Simulation summary

We ran r²SCAN on an O atom (bonded to 2 Ga and 2 Zn; 3.14 Å from the defect) at an O vacancy (charge 0; the missing O was bonded to 1 In and 3 Ga; nearest metals Ga at 1.8 Å, Ga at 2.3 Å, Ga at 2.3 Å, In at 2.4 Å and Ga at 3.6 Å) in am-InGaZnO4 (remark: such values missed their lab check; a learned potential made the glass; it may ionize in a larger cell) and found that its NQCC C_Q for ¹⁷O is -4.25 MHz and its asymmetry parameter η of the electric field gradient tensor is 0.42.